crystal, symmetry, case, theory, remark, "Ea for diffusion, equilibrium cv, Ni-rich [eV]", "Ea for diffusion, equilibrium cv, Al-rich [eV]"
Ni2Al3, P-3m1, "rhenium diffusion by exchange with a vacancy, at an Al lattice site with a paired Al vacancy, rich limits bounded by the pure elements or by spontaneously forming vacancies, no competing compounds included", optB86b-vdW on r²SCAN geometries, the same calculation in r2SCAN missed its lab check; diffusion in real samples may be far faster, 2.94, 3.97